First-principles data

Calculations on Ba₂Bi₂O₂S₃ (C2/m) with r²SCAN+rVV10 yield a first-neighbor distance r(Bi–O) of 2.07 angstrom, a first-neighbor distance r(Ba–O) of 2.58 angstrom and a first-neighbor distance r(Bi–S) of 2.79 angstrom.